Calculated properties

Within r2SCAN+rVV10, the etch step (*Si)2(*SiH)SiH + F2(g) → (*Si)(*SiH)SiHF + *SiF (F2 breaking the Si-Si back bond; doped with As; As in place of a subsurface Si, two bonds from the site) on Si(100)-2×1 with the dangling bond of every dimer atom saturated by one H (1.18 nm² surface cell) (remark: for very heavy doping, and the dopant's effect is uncertain by about 0.1 eV; its k-points omit Γ, so the gap may be too wide) is found to have a vacuum-aligned highest occupied level of the product slab, free of gaseous products of -3.82 eV and a lowest unoccupied energy level of the slab relative to vacuum after the reaction step and removal of any gaseous product of -3.71 eV.